Computed values

According to PET-OMat-S (machine-learned potential), a Sn atom occupying a Ga lattice site (Sn_Ga) in Fe4CoGa in P4/mmm, No. 123 (on 1 of 4 sublattice sites) has a substitution energy E_sub of 0.96 eV. According to WC, a Tl atom occupying a Cd lattice site (Tl_Cd) in AgCuCdSiS4 in I-4, No. 82 (on 1 of 4 sublattice sites) (remark: doubtful: it includes the strain energy of another functional's geometry) has a substitution energy E_sub of 1.13 eV. According to DFT-HSE06, La substituting for Sc (site 2 of 4) in Sr3Sc4O9 in R3 (1 in 8) (remark: doubtful: it includes the strain energy of another functional's geometry) has a substitution energy E_sub of 1.06 eV. According to DFT-r2SCAN, a S atom occupying a Cl lattice site (S_Cl) in Ba3SiCl2 in Immm, No. 71 (on 1 of 10 sublattice sites) has a substitution energy E_sub of 0.12 eV. At the r2SCAN+rVV10+SOC level, a Ca atom occupying a Zn lattice site (Ca_Zn) in chalcopyrite ZnSnAs2 (on 1 of 8 sublattice sites) shows a substitution energy E_sub of -0.53 eV. At the SCAN+rVV10 level, a Pb atom occupying a Mg lattice site (Pb_Mg) in Mg2Si in Fm-3m, No. 225 (on 1 of 16 sublattice sites) shows a substitution energy E_sub of 1.46 eV. At the DFT-PBEsol level, an In atom occupying a Ga lattice site (In_Ga) (5-fold site) in La2Au4ZnGa3 in P-4m2, No. 115 (on 1 of 12 sublattice sites) shows a substitution energy E_sub of 0.38 eV. At the DFT-HSE06 level, Ta substituting for W in WAl3 in Pmm2 (1 in 8) shows a substitution energy E_sub of -0.49 eV. At the DFT-r2SCAN level, Br substituting for Se (site 2 of 2) in Ag2HgSiSe3Te in Cm (1 in 12) shows a substitution energy E_sub of 0.20 eV. According to PET-OMAD-S (machine-learned potential), a Hg atom occupying an Al lattice site (Hg_Al) in TiNbMoAl in P4mm, No. 99 (on 1 of 8 sublattice sites) has a substitution energy E_sub of 0.67 eV. According to PET-OMAD-S (machine-learned potential), an I atom occupying a Te lattice site (I_Te) in Sc6CrTe2 in P-62m, No. 189 (on 1 of 6 sublattice sites) has a substitution energy E_sub of 1.11 eV. According to rVV10, a Br atom occupying a Se lattice site (Br_Se) (site 3 of 5) in NbMo3S3Se5 in Cm, No. 8 (on 1 of 10 sublattice sites) has a substitution energy E_sub of 0.35 eV. At the r2SCAN+SOC level, a Sb atom occupying a Sn lattice site (Sb_Sn) (8-fold site) in La2Rh4AgSn3 in C222, No. 21 (on 1 of 9 sublattice sites) (remark: doubtful: it includes the strain energy of another functional's geometry) shows a substitution energy E_sub of -0.30 eV. At the r2SCAN+SOC level, an In atom occupying a Pb lattice site (In_Pb) in Ca5Pb3 in P6_3/mcm, No. 193 (on 1 of 12 sublattice sites) (remark: doubtful: it includes the strain energy of another functional's geometry) shows a substitution energy E_sub of 0.62 eV. At the PET-OMat-S (machine-learned potential) level, a Ta atom occupying a W lattice site (Ta_W) in ZnWN2 in P6_3mc, No. 186 (on 1 of 8 sublattice sites) shows a substitution energy E_sub of -0.86 eV. According to DFT-PBEsol, Hf substituting for Ti in TiMoAuAl in Pmmm (1 in 8) has a substitution energy E_sub of 0.28 eV. According to optPBE-vdW, a Sn atom occupying a Se lattice site (Sn_Se) in wurtzite ZnSe in P6_3mc, No. 186 (on 1 of 18 sublattice sites) has a substitution energy E_sub of 3.57 eV. According to DFT-PBEsol, a C atom occupying a Ge lattice site (C_Ge) (site 2 of 3) in Sn2Ge3Si7 in Pm, No. 6 (on 1 of 6 sublattice sites) has a substitution energy E_sub of 1.79 eV. According to MACE-MPA-0 (machine-learned potential), a Sb atom occupying a P lattice site (Sb_P) (next to 4 In) in In3Ga4P4As3 in R3m, No. 160 (on 1 of 12 sublattice sites) has a substitution energy E_sub of 0.68 eV. At the DFT-r2SCAN level, a Na atom occupying an Al lattice site (Na_Al) (site 1 of 2) in CaAl2O4 in P2_1/m, No. 11 (on 1 of 8 sublattice sites) shows a substitution energy E_sub of 8.87 eV. At the mBEEF level, a Hf atom occupying a vanadium lattice site (Hf_V) in V6WSi in Pm-3, No. 200 (on 1 of 24 sublattice sites) (remark: doubtful: it includes the strain energy of another functional's geometry) shows a substitution energy E_sub of 0.84 eV. According to SevenNet-0 (machine-learned potential), a Gd atom occupying an In lattice site (Gd_In) (site 2 of 2) in cubic In2O3 (on 1 of 16 sublattice sites) has a substitution energy E_sub of -4.49 eV. At the DFT-HSE06 level, a Mg atom occupying a Sc lattice site (Mg_Sc) in ScIn2GaN4 in Cm, No. 8 (on 1 of 4 sublattice sites) shows a substitution energy E_sub of 3.87 eV. According to MACE-MPA-0 (machine-learned potential), a S atom occupying a C lattice site (S_C) in Ti2AlC MAX phase (on 1 of 8 sublattice sites) has a substitution energy E_sub of 0.67 eV. At the DFT-PBEsol level, a Zn atom occupying a Pd lattice site (Zn_Pd) (site 2 of 4) in PtPd9Bi2 in P4/mmm, No. 123 (on 1 of 18 sublattice sites) shows a substitution energy E_sub of -0.29 eV. According to DFT (LDA), Ce substituting for La in LaPd7 in Fm-3m (1 in 4) (remark: doubtful: it includes the strain energy of another functional's geometry) has a substitution energy E_sub of -0.66 eV. According to DFT-PBEsol, a W atom occupying a vanadium lattice site (W_V) (site 2 of 4) in Nb3V8Al in P3m1, No. 156 (on 1 of 24 sublattice sites) has a substitution energy E_sub of 0.07 eV. At the DFT-HSE06 level, Ag substituting for Y in Y3ScO6 in R-3 (1 in 12) shows a substitution energy E_sub of 11.14 eV. At the DFT (LDA) level, a Cl atom occupying a Br lattice site (Cl_Br) in CaHSBr in P6_3mc, No. 186 (on 1 of 18 sublattice sites) (remark: doubtful: it includes the strain energy of another functional's geometry) shows a substitution energy E_sub of -0.20 eV. According to DFT-PBEsol, an Au atom occupying a Zn lattice site (Au_Zn) in La2Pt3Zn2 in P2_1/m, No. 11 (on 1 of 8 sublattice sites) has a substitution energy E_sub of 0.19 eV. At the DFT-PBEsol level, a Ti atom occupying a Nb lattice site (Ti_Nb) in Nb2Pt9Au in P4/mmm, No. 123 (on 1 of 8 sublattice sites) shows a substitution energy E_sub of -0.89 eV. According to r2SCAN+rVV10, an Al atom occupying a B lattice site (Al_B) in YMn2B2 in I4/mmm, No. 139 (on 1 of 10 sublattice sites) has a substitution energy E_sub of 1.25 eV.